Computed values

1. ordered Mg0.75Zn0.25Se in R-3m: GGA-PBEsol (remark: doubtful) static k value 26.4
2. ordered Ga0.8Al0.2P in Imm2: r²SCAN static k value 11.0